Simulation summary

non-crystalline LaAlO3, reaction La-O + H2 → La-H + H-O of one molecule with one La-O bond, at one 2.22 Å bond selected for low product energy, attacked La coordinated by 6 O, leaving O by 3 La, La–O–La angles of 118° and 127° to the breaking bond | transition-state theory on r²SCAN+rVV10 (remark: not checked against measurements; a learned potential made the glass; may be several orders of magnitude too high; the search is unsure in glasses with a metal; the attacked bond doesn't fully break; no tunnelling or back reaction) | lg k at 25 °C (rate constant k in s⁻¹, reactant molecule already beside the bond): 5.6 | common logarithm of the rate per bond in s⁻¹ at sorption equilibrium with 1 bar of gas at 25 °C: -3.1
β-ZrF4(100) with one added ZrF4 unit, reaction Zr(N2H4)* + N2H4(g) → Zr(N2H4)2* at the added Zr atom (originally bonded to 6 F), 1.54 nm² cell | rev-vdW-DF2//r²SCAN+rVV10 (remark: not checked against measurements; a state may be metastable) | reaction energy of ligand uptake: -1.30 eV
Si(100)-(2×1), with one F on each dimer atom, etch step (*Si)SiF3 + Br2(g) → *SiBr + SiBrF3(g) (Br2 breaking the last Si-Si back bond; once the site has reacted with 2 F2), 1.18 nm² cell | RPBE//r²SCAN+rVV10 (remark: not checked against measurements) | ΔE_ads prior to reaction (< 0 when bound): 0.19 eV
hydroxylated α-Al2O3(1-102), with 4.1 terminal OH and 4.1 bridging OH per nm², after replacing 5.8 OH per nm² by Br, A = 1.22 nm² per surface cell | RPBE//r²SCAN+rVV10 (remark: a rebuilt layer, which a real surface needn't reach; the starting surface has a lower form) | shift of the vacuum level from the unmodified surface, relative to the potential deep in the slab: 2.08 eV
HF2⁻-mediated Hf–O bond scission in the HfO2 model cluster Hf(OH)F2-OHf(OH)3 in water, microsolvated by 3 extra waters, 1 mol/L etchant, metal binds the entering ligand first | LC-ωPBE-D3(BJ)/SMD//B3LYP-D4 (remark: this method missed its lab check; includes the metal's uptake of water; the metal may hold too few waters; forms with a further bridge, which can be much lower, were left out) | ΔG of the reactant complex vs. separated reactants (25 °C): -86.9 kJ/mol | ΔG‡(TS1) vs. separated reactants (Hf–F formation + H transfer, 25 °C): -79.1 kJ/mol | Gibbs free energy of the first intermediate (bond intact, new non-water ligand on the metal) relative to the separated reactants at 25 °C: -161.4 kJ/mol | ΔG(separated reactants → TS2) for Hf–F bond formation with transfer of H at 25 °C: -121.8 kJ/mol | ΔG of the second intermediate vs. separated reactants (bond intact, new ligand other than H2O on the metal, 25 °C): -195.9 kJ/mol | G_rel of the 3rd TS (Hf-O bond-breaking step, T = 25 °C, zero at isolated reactants): -134.1 kJ/mol
Hf0.5Zr0.5O2 (polar orthorhombic, No. 29) doped with Sc and P on 3.12% and 3.12% of the cation sites respectively, unstressed, one Hf15Zr15ScPO64 SQS, uniform polarization inversion, polar → tetragonal → reversed polar | DFT (r2SCAN) (remark: not checked against measurements; the tetragonal structure is distorted) | polarisation switching barrier: 51.7 meV per formula unit | energy of the switched state relative to the initial state, with the dopant sites unchanged: -2.1 meV per formula unit | ½ΔP on switching, c-axis component: 45.7 μC/cm2
a-In–Ga–Zn–O with cation ratio In:Ga:Zn = 2:1:3, H atom (of a hydroxyl; nearest O at 0.995 and 1.77 Å; its O has Zn at 2.00 Å (which has 4 O), Zn at 2.04 Å (4 O), In at 2.46 Å (6 O)) at interstitial H (charge +1; as a hydroxyl; nearest metals Zn at 2.5 Å, Zn at 2.5 Å, Zn at 2.6 Å, In at 2.7 Å and In at 3.2 Å) | DFT (r2SCAN) (remark: such values missed their lab check, which had only other elements; a learned potential made the glass; includes a lasting rearrangement of the glass) | ²H QCC (C_Q): 0.207 MHz | electric field gradient asymmetry parameter: 0.01
clean Al(111) surface after addition of 3.6 Cl/nm², recoil ejection of AlCl from the surface, kick along the outward normal to the group fragment of 1 Al and 1 Cl as a whole with ligands that it shared with its neighbours, which has 8 Al-Al and 1 Cl-Al bonds to the surface and whose Al lies 3.55 Å below the highest atom, 0.83 nm² cell at 0 K | r²SCAN molecular dynamics (remark: not checked against measurements) | outward kinetic energy left to the fragment of 1 Al and 1 Cl once it has escaped (estimated after a recoil of 4.001 eV): 0.43 eV | outward kinetic energy left to the fragment of 1 Al and 1 Cl once it has escaped (estimated after a recoil of 5.347 eV): 1.57 eV
bare Si0.5Ge0.5(100), with buckled dimers (p(2×2)), C atom (bonded to 3 H and C; one of 2 alike) of intact adsorbed acetylacetone (enol), coverage 0.82 per nm² | HSE06 ΔSCF on r²SCAN+rVV10 geometries (remark: not checked against measurements; one random arrangement of the alloy) | C 1s chemical shift relative to C bonded to 3 H and C in gas-phase Hacac, mean of 2 such atoms: -1.50 eV
a-In–Ga–Zn–O with cation ratio In:Ga:Zn = 2:3:1, H atom (of a hydroxyl; nearest O at 0.982 and 1.80 Å; its O has Ga at 1.91 Å (which has 4 O), In at 2.25 Å (5 O), Zn at 2.45 Å (5 O)) at interstitial H (charge +1; as a hydroxyl; nearest metals Ga at 2.5 Å, In at 2.7 Å, In at 2.9 Å, Zn at 3.1 Å and Ga at 3.1 Å) | HSE06 on r²SCAN geometries (remark: such values missed their lab check, which had only other elements; a learned potential made the glass) | ²H QCC (C_Q): 0.238 MHz | electric field gradient asymmetry parameter: 0.07
C at the Σ5 (310)[001] symmetric tilt grain boundary in bcc W, interstitial, 1.26 solute atoms per nm² | PBEsol+SOC + Landauer transport (remark: the same calculation in r2SCAN missed its lab check on pure metals' clean boundaries; may not be converged) | ΔRA relative to the clean boundary: 0.010 fΩ m² | AR: 1.25 fΩ m² | mean electron reflection probability: 50.2 % | area-normalised Landauer conductance, G/A: 0.4018 ×10¹⁵ S/m²
hydroxylated monoclinic HfO2(-111), with 2.3 terminal OH and 2.3 bridging OH per nm², band of the Hf-F stretch of F bonded to Hf and Mo (one mode per cell) at the reacting site after the step O-MoF5* + H2O → O-MoF4(OH)* + HF (earlier: MoF6 binds at O-H and loses F as HF), 1.3 nm² cell | r²SCAN+rVV10 (remark: other bonds also changed, which the equation doesn't show; the product may have lower forms; less sure, as it couples to atoms that were held) | band composition (share of the assigned motion): 35 %
C [Fd-3m], S on C's site next to a vacancy of C, charge 0, atom: C with 3 C at 1.51 to 1.57 Å and 1 S at 1.95 Å, 1.9 Å from the defect | HSE06 ΔSCF on r²SCAN geometries (remark: such values missed their lab check; one k-point can split like atoms by about 0.3 eV) | C 1s core-level binding energy shift from the defect-free crystal: -0.81 eV
Ni2Al3 intermetallic [P-3m1], S bound to the Al vacancy, lowest-energy V_Al site, S coordination: 5 Ni + 6 Al, incl. E_f(V_Al), μ_S from S2(g), μ_Al from pure Al | PBEsol on rescaled r²SCAN geometries (remark: not checked against measurements) | solution energy without ZPE correction: 0.49 eV | solution energy including r2SCAN zero-point energy: 0.50 eV
amorphous Ga-Zn-O with Ga:Zn = 5:1, O atom (bonded to 2 Ga and 2 Zn at 1.91 to 2.12 Å), pristine structure from quench run 4 | LAK on r²SCAN geometries (remark: such values missed their lab check; a learned potential made the glass) | ¹⁷O quadrupole coupling constant (C_Q): -2.24 MHz
hexagonal La2O3 [P-3m1], F on O's site next to Ge on La's site, charge +1, spin 1/2, on the O site with 6 La at a mean 2.73 Å, about Cs symmetry, nucleus: La with 7 O at 2.34 to 2.69 Å, 3.47 Å from the atom with the most spin, mean of 2 alike | hybrid DFT (HSE06) (remark: this charge is never the stable one) | site spin magnetisation (Voronoi-cell integration): 0.005 electrons | N_d↑ − N_d↓ in the atom's PAW sphere: 0.002 electrons | N_f↑ − N_f↓ in the atom's PAW sphere: 0.001 electrons